With SevenNet-0 (machine-learned potential), we obtain for TiTa in Cmmm (remark: without LO-TO splitting) a maximum zone-center phonon frequency (no LO-TO splitting) of 132 cm^-1.
With SevenNet-l3i5 (machine-learned potential), we obtain for Si2CO6 in C222 (remark: without LO-TO splitting) a maximum zone-center phonon frequency (no LO-TO splitting) of 1220 cm^-1.
Calculations on GaAl3N4 in P-43m (-3% biaxial strain parallel to (001)) with DFT-PBEsol (remark: without LO-TO splitting) yield a maximum zone-center phonon frequency (no LO-TO splitting) of 740 cm^-1.
With MACE-MPA-0 (machine-learned potential), we obtain for YAlO3 in Imma (remark: without LO-TO splitting) a maximum zone-center phonon frequency (no LO-TO splitting) of 743 cm^-1.